Computed values

compound	space group	theory	electronic density of states near the Fermi level (within about 0.4 eV) [states/eV per atom]	highest zone-center phonon frequency of the computed cell [cm⁻¹]
Sr<sub>4</sub>Au<sub>6</sub>AlGa	Fmm2	DFT-PBEsol	0.525	299.2